| Compound | Space group | Theory | Remark | Result |
|---|---|---|---|---|
| (H₃O)₃Cd₃(HCl)₃I₆ClF₂ | Cm | r2SCAN+rVV10 | - | energy relative to competing phases 29 meV/atom |
| thallium lutetium chloride TlLuCl₆ | R3̄ | DFT-r2SCAN | - | energy relative to competing phases 50 meV/atom |
| defect pyrochlore Pb₄Ru₄O₁₃ | - | DFT-r2SCAN | - | energy relative to competing phases -39 meV/atom; density of states at the Fermi level 0.27 per eV per atom |
| VBe2C2 | P-3m1 | DFT-r2SCAN | - | energy relative to competing phases 88 meV/atom; density of states at the Fermi level 0.24 per eV per atom |
| Mn2AuInTe2O12 | P-1 | r2SCAN+U | with spin-orbit coupling | energy relative to competing phases 46 meV/atom |
| tungsten iridium platinum carbide W₈Ir₂PtC₇ | P6̄m2 | DFT-r2SCAN | with spin-orbit coupling | energy relative to competing phases 71 meV/atom |
| Pd6Ge2Te | P-62c | r2SCAN+rVV10 | - | energy relative to competing phases 51 meV/atom; density of states at the Fermi level 0.42 per eV per atom |
| ReB2 | R-3m | DFT-r2SCAN | - | energy relative to competing phases 80 meV/atom |
| KYGeS₃ | Pnma | r2SCAN+rVV10 | - | energy relative to competing phases 71 meV/atom; E_coh 4.62 eV/atom |
| calcium lanthanum hydride Ca₃LaH₉ | P3̄m1 | DFT-r2SCAN | - | energy relative to competing phases 38 meV/atom |
| thallium scandium sulfide TlSc₂S₃ | P3̄m1 | r2SCAN+rVV10 | with spin-orbit coupling | energy relative to competing phases 75 meV/atom |
| platinum silver boride Pt₇Ag₅B₂ | P31m | DFT-r2SCAN | with spin-orbit coupling | energy relative to competing phases 51 meV/atom |
| rhombohedral Ba₂BiTaO₆ | - | DFT-HSE06 | with spin-orbit coupling | energy relative to competing phases 41 meV/atom |
| ScTi3Sn7SbO16 | P1 | DFT-r2SCAN | with spin-orbit coupling | energy relative to competing phases 51 meV/atom |
| Ta2W17Ir | P4/nmm | DFT-r2SCAN | - | energy relative to competing phases 28 meV/atom; density of states at the Fermi level 0.37 per eV per atom |
| Bi₃AsO₆ | P1̄ | DFT-r2SCAN | with spin-orbit coupling | energy relative to competing phases 43 meV/atom |
| Li₁₀BaLa₄Al₄SiO₂₀ | Cm | DFT-HSE06 | - | energy relative to competing phases 38 meV/atom |
| In₃Se₄S | Cm | r2SCAN+rVV10 | - | energy relative to competing phases 79 meV/atom |
| NaRhSi2O6 | C2/c | DFT-r2SCAN | - | energy relative to competing phases 11 meV/atom |
| intermetallic BaCu₃ | R3̄m | DFT-r2SCAN | - | energy relative to competing phases -5 meV/atom; density of states at the Fermi level 0.41 per eV per atom |
| MgTlAs | P21/m | DFT-r2SCAN | - | energy relative to competing phases 23 meV/atom |
| barium niobium oxide BaNb₂O₃ | I4/mmm | DFT-r2SCAN | - | energy relative to competing phases 79 meV/atom; density of states at the Fermi level 0.35 per eV per atom |
| Al₇Ge₁₃Si₄Te₈ | P3m1 | optB86b-vdW | - | energy relative to competing phases 41 meV/atom; density of states at the Fermi level 0.09 per eV per atom |
| CsCl-type LiPd | Pm-3m | DFT-r2SCAN | - | energy relative to competing phases 23 meV/atom; density of states at the Fermi level 0.28 per eV per atom |